Simulation summary

Ag2InGaTe4 [I-42m]
functional: LDA
computed occupied-unoccupied gap: 0.000 eV

AgInGeO4 [I-4], O_i^×, 28-atom cell
functional: HSE06
computed occupied-unoccupied gap: 0.736 eV
cell spin magnetic moment: 0.000 μ_B
highest spin moment of any atom: 0.341 μ_B

cubic dimagnesium germanide
functional: WC
computed occupied-unoccupied gap: 0.077 eV

CuHg2GaS4 [I-4]
functional: vdW-DF2
computed occupied-unoccupied gap: 0.000 eV

ordered In0.6Ga0.4As0.2Sb0.8 [P1]
functional: r2SCAN+rVV10
computed occupied-unoccupied gap: 0.095 eV

ordered Cd0.2Hg0.6Zn0.2Te [R3m], Sb_Te (site 4 of 5), 1 in 20
functional: PBEsol
computed occupied-unoccupied gap: 0.000 eV

OsGa2 [Fddd], neutral Ga-on-Os antisite, 36-atom cell
functional: LAK
computed occupied-unoccupied gap: 0.000 eV

ordered In0.5Ga0.25Al0.25Te [I-42m], Pb_In, 1 in 8
functional: r²SCAN
computed occupied-unoccupied gap: 0.000 eV

MgZrGe2O7 [C2], O_i^×, 33-atom cell
functional: LDA
computed occupied-unoccupied gap: 1.008 eV

CaAuAs [P31m], V_As^× (next to 3 Au and 6 Ca), 27-atom cell
functional: HSE06
computed occupied-unoccupied gap: 0.000 eV

Ga5AlP3Sb3 [Pmm2], V_Ga^× (site 4 of 5), 24-atom cell
functional: PBEsol
computed occupied-unoccupied gap: 0.000 eV

In3Ga5Se8 [P3m1], Sn substituting for Ga (site 4 of 5), 1 in 15
functional: r2SCAN+rVV10
computed occupied-unoccupied gap: 0.000 eV

In5AlAs6 [C2], As_In^× (site 4 of 5), 36-atom cell
functional: HSE06
computed occupied-unoccupied gap: 0.067 eV

Sn2GeSi11 [Cm], V_Si^× (site 7 of 11), 42-atom cell
functional: GFN1-xTB (tight binding)
computed occupied-unoccupied gap: 0.000 eV

CsCeS2 [R-3m], Se_S, 1 in 14
functional: HSE06
computed occupied-unoccupied gap: 2.406 eV
cell spin magnetic moment: 7 μ_B
highest spin moment of any atom: 0.983 μ_B

beta-chromic arsenate, Pb_Cr, 1 in 8
functional: HSE06
computed occupied-unoccupied gap: 1.228 eV
cell spin magnetic moment: 20 μ_B
highest spin moment of any atom: 2.605 μ_B

ZrPtSi [P31m]
functional: HSE06
computed occupied-unoccupied gap: 0.000 eV

YSc2In3Te6 [C2/m], Sb substituting for Te (site 1 of 2), 1 in 18
functional: r²SCAN
computed occupied-unoccupied gap: 0.000 eV

Cd2ZnSeTe2 [P3m1]
functional: PBEsol
computed occupied-unoccupied gap: 0.116 eV

ordered Cd0.75Zn0.25S0.75Te0.25 [P3m1], Au_Zn, 1 in 4
functional: HSEsol
computed occupied-unoccupied gap: 0.000 eV

CsScHgF6 [P312], neutral Cs interstitial, 27-atom cell
functional: GW (G0W0 from r2SCAN)
computed occupied-unoccupied gap: 2.918 eV

LaSe2 [Pma2], Cl substituting for Se (site 1 of 4), 1 in 16
functional: r²SCAN
computed occupied-unoccupied gap: 0.000 eV

FrLuS2 [P63/mmc], Ca_Lu, 1 in 8
functional: DSH
computed occupied-unoccupied gap: 0.000 eV

PtGeTe [Pca21], V_Te^×, 24-atom cell
functional: PBEsol
computed occupied-unoccupied gap: 0.000 eV